DFT results

## NbWSSe3 (P3m1)
PBE+D3(BJ) results
unit-cell edge length a: 3.318 Å
length of lattice vector c: 12.46 Å
theoretical density: 7.629 g/cm3
mean nearest-neighbor separation: 2.519 Å
min. S–1NN distance: 2.452 Å
longest S–neighbour distance in the first coordination sphere: 2.452 Å

## hexagonal Ga<sub>2</sub>TeSe (P-6m2), under an applied pressure of 2 GPa
PBE+D3(BJ) results
unit-cell edge length a: 3.881 Å
length of lattice vector c: 15.80 Å
theoretical density: 5.575 g/cm3
mean nearest-neighbor separation: 2.493 Å
min. Te–1NN distance: 2.619 Å
longest Te–neighbour distance in the first coordination sphere: 2.619 Å

## rhombohedral Ti-Ta-Nb-Co compound TiTa<sub>2</sub>NbCo<sub>8</sub> (R3m)
PBEsol results
unit-cell edge length a: 4.682 Å
length of lattice vector c: 22.94 Å
theoretical density: 11.14 g/cm3
mean nearest-neighbor separation: 2.447 Å

## monoclinic scandium aluminum nitride (ScAlN<sub>2</sub>) (C2/m), biaxially strained by +1.6% in the (010) plane
PBEsol results
unit-cell edge length a: 10.19 Å
lattice parameter b: 3.003 Å
length of lattice vector c: 5.343 Å
theoretical density: 4.118 g/cm3
mean nearest-neighbor separation: 2.104 Å
min. N–1NN distance: 2.053 Å

## Al2PAs (R-3m), +2% biaxial strain in the (0001) plane
PBE results
unit-cell edge length a: 3.709 Å
length of lattice vector c: 17.92 Å
theoretical density: 3.729 g/cm3
mean nearest-neighbor separation: 2.589 Å
min. P–1NN distance: 2.567 Å
longest P–neighbour distance in the first coordination sphere: 2.567 Å

## cubic BaSrHfZrO<sub>6</sub> (F-43m)
PBE results
unit-cell edge length a: 8.379 Å
theoretical density: 6.668 g/cm3
mean nearest-neighbor separation: 2.265 Å

## orthorhombic chromium tungsten molybdenum nitride (Cr<sub>2</sub>WMoN<sub>4</sub>) (Pmm2), biaxially strained by -0.75% in the (001) plane
PBEsol results
unit-cell edge length a: 2.776 Å
lattice parameter b: 5.381 Å
length of lattice vector c: 4.798 Å
theoretical density: 10.19 g/cm3
mean nearest-neighbor separation: 2.069 Å
min. N–1NN distance: 2.056 Å

## β-quartz SiO<sub>2</sub>
PBE results
unit-cell edge length a: 5.107 Å
length of lattice vector c: 5.588 Å
theoretical density: 2.371 g/cm3
mean nearest-neighbor separation: 1.623 Å
min. Si–1NN distance: 1.623 Å
longest Si–neighbour distance in the first coordination sphere: 1.623 Å
experimental value: a = 5.01, c = 5.446 Å (β-quartz), density 2.53 g/cm³ (β-quartz)